[Ni(C$_2$H$_6$O$_7$P$_2$)(H$_2$O)$_4$](aq), octahedral, triplet, ligand bound by 2 phosphoryl O, protonated at alcohol O and phosphoryl O ×2; ligand, in any protonation state: 1-hydroxyethane-1,1-diphosphonate
functional: ωB97M-V/SMD//B3LYP-D4 with no outer waters
lowest Wiberg bond order from Ni to the ligand's phosphoryl O: 0.17
highest Wiberg bond order from Ni to the ligand's phosphoryl O: 0.18
lowest Ni–O(H2O) WBI: 0.15
Ni–H₂O Wiberg bond order (highest value): 0.17